Calculated properties

[rev-vdW-DF2] H elimination step Mo(N(CH3)2)4(ad) → Mo(CH3NCH2)(N(CH3)2)3(ad) + H(ad) on Si-modified Mo(321) (5.4 Si adatoms/nm²), 1.67 nm² of surface per periodic cell (remark: this method missed its lab check on clean surfaces' barriers; the clean surface was searched harder than the layer; it binds differently on the clean surface): change in transition-state energy from the clean surface, with both energies relative to the gas = 3.15 eV
[RPBE//rev-vdW-DF2] the reaction Ru(MeCp)2* → Ru(MeCp)* + (MeCp)* on Ru(0001) precovered with 10.1 H per nm², 1.59 nm² cell (remark: the search may have missed a lower arrangement of the layer; the clean surface was searched harder than the layer; DFT didn't follow the whole path; the clean surface's value is doubtful): change in transition-state energy from the clean surface, with both energies relative to the gas = 0.57 eV
[r2SCAN+rVV10//rev-vdW-DF2] reaction Rh(CH2CHCHCH2)(Cp)* → Rh(CH2CHCCH2)(Cp)* + H* on Rh(211) precovered with 7.9 NH per nm², 1.78 nm² of surface per periodic cell (remark: the same calculation in rev-vdW-DF2 missed its lab check on clean surfaces' barriers; the slab's lower magnetic state isn't used; it binds differently on the clean surface): change in transition-state energy from the clean surface, with both energies relative to the gas = 2.55 eV
[RPBE//rev-vdW-DF2] NH3* → NH2* + H* on EtCp-precovered Ir(211) (1.6 EtCp/nm²), 1.82 nm² of surface per periodic cell (remark: the clean surface's cell may differ in width): change in transition-state energy from the clean surface, with both energies relative to the gas = 0.30 eV